DFT results

DFT-r2SCAN run on melt-quenched amorphous InGaZnO4 (quench rate 3 K/ps), O atom (bonded to 2 Ga and 1 Zn; 3.18 Å from the defect) at an O vacancy holding one H (charge +1; as H on metal; the missing O was bonded to 2 Ga and 1 Zn; nearest metals Ga at 1.8 Å, Ga at 2.0 Å, Zn at 2.7 Å, Zn at 2.9 Å and Zn at 3.2 Å) (remark: not checked against measurements; a learned potential made the glass; without the cell's charged background, about 0.2 eV higher per unit of positive charge; with the core hole its sign may differ) finished: initial-state ΔBE(O 1s) vs. the O mean in the defect-free film = 0.00 eV, initial-state ΔBE(O 1s) vs. the same atom without the defect = -0.02 eV
r2SCAN+rVV10 run on amorphous SiO2 with 4.1 OH per nm², reaction O-[C3H9Si]* + MoO2Cl2 → O-MoOCl2(O[C3H9Si])* at a full inhibitor layer of hexamethyldisilazane (bound by SiMe3(NHSiMe3) + H* → SiC3H9* + SiC3H11N; 2.8 per nm²), 1.45 nm² cell (remark: one patch of a glass that a learned potential made; the slab has a lower form) finished: Bader net atomic charge of the reacting Si at the saddle point = 2.98 e, Bader net atomic charge of the reacting Mo at the saddle point = 2.54 e